{"compound": "CH₃CH(CH₃)OH* → CH₃C(CH₃)OH* + H* on acac-precovered Ru(0001) (2.5 acac/nm²)", "system": "1.59 nm² cell, acac: acetylacetonate", "method": "harmonic transition-state theory on optB88-vdW//rev-vdW-DF2", "remark": "the same calculation in rev-vdW-DF2 missed its lab check on clean surfaces' barriers; the barrier may be too high, as the path starts above the reactants' lowest state; may be too fast, as any rise to the separated fragments isn't counted", "log10 of the forward rate constant in s⁻¹ (200 °C)": -0.8, "log10 of the forward rate constant in s⁻¹ (300 °C)": 1.6, "log10 of the forward rate constant in s⁻¹ (400 °C)": 3.3, "log10 of the reaction probability per collision from the gas (300 °C, if the layer doesn't block it)": -6.8}
{"compound": "surface reaction of adsorbed Si₂H₆ with adsorbed Cl, giving adsorbed SiH₃SiH₂ and HCl, on Si-terminated tetragonal MoSi₂(112) carrying 4.8 pre-adsorbed Cl per nm²", "system": "1.24 nm² cell", "method": "harmonic transition-state theory on r2SCAN+rVV10//rev-vdW-DF2", "remark": "the same calculation in rev-vdW-DF2 missed its lab check on clean surfaces' barriers; the surface itself rearranges; the layer rearranges into a higher form than its reference, and a lower one may exist", "log10 of the forward rate constant in s⁻¹ (200 °C, per site at unit coverages)": -0.6, "log10 of the forward rate constant in s⁻¹ (300 °C, per site at unit coverages)": 1.8, "log10 of the forward rate constant in s⁻¹ (400 °C, per site at unit coverages)": 3.5, "log10 of the backward rate constant in s⁻¹ (300 °C, per site at unit coverages)": 6.2}
{"compound": "NH₃* → NH₂* + H* on acac-precovered Mo(110) (1.7 acac/nm²)", "system": "1.75 nm² cell, acac: acetylacetonate", "method": "harmonic transition-state theory on optB88-vdW//rev-vdW-DF2", "remark": "the same calculation in rev-vdW-DF2 missed its lab check on clean surfaces' barriers; the search may have missed a lower arrangement of the layer", "log10 of the forward rate constant in s⁻¹ (200 °C)": 5.5, "log10 of the forward rate constant in s⁻¹ (300 °C)": 6.7, "log10 of the forward rate constant in s⁻¹ (400 °C)": 7.6, "log10 of the backward rate constant in s⁻¹ (300 °C, per site at unit coverages)": -3.1}
{"compound": "the reaction Ru(dmbd)(CO)3* → Ru(CO)3* + dmbd* on Al/Ru-terminated RuAl(110)", "system": "dmbd: 2,3-dimethylbutadiene", "method": "harmonic transition-state theory on r2SCAN+rVV10//rev-vdW-DF2", "remark": "the same calculation in rev-vdW-DF2 missed its lab check on barriers; only an estimate, as no saddle converged; the slab's lower magnetic state isn't used", "log10 of the forward rate constant in s⁻¹ (200 °C)": -0.5, "log10 of the forward rate constant in s⁻¹ (300 °C)": 2.1, "log10 of the forward rate constant in s⁻¹ (400 °C)": 3.9, "log10 of the backward rate constant in s⁻¹ (300 °C, per site at unit coverages)": -9.9, "log10 of the reaction probability per collision from the gas (300 °C)": 0.0}
{"compound": "the reaction NH2N* → NHN* + H* on Rh(100)", "method": "harmonic transition-state theory on RPBE//rev-vdW-DF2", "log10 of the forward rate constant in s⁻¹ (200 °C)": 3.9, "log10 of the forward rate constant in s⁻¹ (300 °C)": 5.3, "log10 of the forward rate constant in s⁻¹ (400 °C)": 6.2, "log10 of the backward rate constant in s⁻¹ (300 °C, per site at unit coverages)": 1.0}
{"compound": "IrCl₃* + Si* → IrCl₂* + SiCl* on Ir(111) (7.8 Si/nm² precoverage)", "system": "1.03 nm² cell", "method": "harmonic transition-state theory on r2SCAN+rVV10//rev-vdW-DF2", "remark": "the same calculation in rev-vdW-DF2 missed its lab check on clean surfaces' barriers; the surface itself rearranges; a pose with a barely broken bond is lower; an adsorbed state may be short-lived; it may split as it lands; only an estimate, as no saddle converged; may be too fast, as any rise to the separated fragments isn't counted", "log10 of the forward rate constant in s⁻¹ (200 °C, per site at unit coverages)": 12.9, "log10 of the forward rate constant in s⁻¹ (300 °C, per site at unit coverages)": 12.8, "log10 of the forward rate constant in s⁻¹ (400 °C, per site at unit coverages)": 12.8}
{"compound": "cyclo[CH(SiH)CHCHCHCH]_ads → cyclo[CH(Si)CHCHCHCH]_ads + H_ads at the Si/Ti-terminated Ti₅Si₃(0001) surface", "method": "harmonic transition-state theory on optB88-vdW//rev-vdW-DF2", "remark": "the same calculation in rev-vdW-DF2 missed its lab check on barriers; the program warned about an electronic state; the barrier may be too low, as DFT didn't follow the whole path; the barrier may be far too high, as the path may not begin at the reactant's lowest pose", "log10 of the forward rate constant in s⁻¹ (200 °C)": 6.6, "log10 of the forward rate constant in s⁻¹ (300 °C)": 7.8, "log10 of the forward rate constant in s⁻¹ (400 °C)": 8.6, "log10 of the backward rate constant in s⁻¹ (300 °C, per site at unit coverages)": -0.1}
{"compound": "SiH₄* dissociation into SiH₃* and H* on the Si-terminated (112) surface of tetragonal WSi₂ with 14.5 preadsorbed O atoms per nm²", "system": "1.24 nm² cell", "method": "harmonic transition-state theory on optB88-vdW//rev-vdW-DF2", "remark": "the same calculation in rev-vdW-DF2 missed its lab check on clean surfaces' barriers; the surface itself rearranges; the layer has a lower arrangement that the search missed; the barrier may be too high, as the path starts above the reactants' lowest state; the layer rearranges into a higher form than its reference, and a lower one may exist; may include a further rebuilding of the surface", "log10 of the forward rate constant in s⁻¹ (200 °C)": -12.9, "log10 of the forward rate constant in s⁻¹ (300 °C)": -8.6, "log10 of the forward rate constant in s⁻¹ (400 °C)": -5.6}